{"formula": "Pd5Bi2", "sg": "C2/m", "xc": "DFT (r2SCAN)", "density of states at the Fermi level with spin-orbit coupling [per eV per atom]": 0.42}